DFT results

Task: estimate the rev-vdW-DF2 result for Ir(CO)<sub>2</sub> on the Si-terminated IrSi(011) surface (axes b < a < c).
Answer: shortest adsorbate-to-substrate Ir–Si bond distance 2.33 angstrom, shortest bond from adsorbate Ir to surface Ir 2.79 angstrom, longest Ir-C bond length in the adsorbate 1.89 angstrom and C–O bond length in the adsorbate 1.16 angstrom